Calculated properties

Within r²SCAN, O vacancy with added N near the amorphous HfO2/amorphous Al2O3 interface (0.1 Å deep in a-Al2O3, measured from interface 1) (remark: one site in one model; a metastable level in HSE06; the same calculation in HSE06 missed its lab check) is found to have an E(+1/0) − EV, with EV of amorphous HfO2 of 1.71 eV.